DFT results

Crystal	Symmetry	Theory	Result
MnTcO<sub>3</sub>	R3c	hybrid DFT (HSE06)	volume per atom 11 Å3/atom
Sc<sub>2</sub>B<sub>3</sub>C<sub>7</sub>	Pm	DFT-PBE	formation energy -0.2 eV per atom